Compound; Space group; Method; Phonon contribution to the resistivity at room temperature along the best-conducting axis [uOhm cm]
Sc2Mg12N3; No. 166; r²SCAN; 7.06